We ran LAK on r²SCAN geometries on an O atom (bonded to 3 In and 1 Ga; 3.15 Å from the defect) at interstitial H (charge +1; as a hydroxyl; nearest metals In at 2.7 Å, In at 2.7 Å, Ga at 2.9 Å, In at 3.6 Å and Ga at 4.0 Å) in low-density a-InGaZnO$_{4}$ (ρ = 5.53 g/cm³) (remark: such values missed their lab check; a learned potential made the glass) and found that its C_Q(¹⁷O) is 2.64 MHz.